Calculations on tetragonal Ru<sub>2</sub>CaGeAs [I4mm, #107] (under biaxial strain of -0.5% in the (100) plane) with r2SCAN meta-GGA yield a lowest optical phonon at the zone centre (negative if imaginary) of 145.0 cm⁻¹.
Calculations on Mg2GaBiO6 [R3] with GGA-PBEsol yield an elastic constant C13 of 92.13 GPa, an elastic constant C33 of 247.5 GPa, an elastic constant C44 of 76.73 GPa, a Poisson's ratio (Hill average) of 0.281, a longitudinal speed of sound in a polycrystal of 6.371 km/s and a transverse speed of sound in a polycrystal of 3.517 km/s.